Calculated properties

Q: What does PBEsol give for a single adsorbed Rh atom on Rh(111) surface-alloyed with Mn to 25% of the top layer (remark: the added element's arrangement is assumed)?
A: The nearest Mn neighbor distance at the minimum-energy binding site is 2.26 Å, the height h at the preferred adsorption site, above the top atom of the clean surface is 1.69 Å, the Bader charge in the most favourable adsorption site is -0.14 e and the absolute Hirshfeld spin moment of the adatom at its most stable site is 0.40 μ_B.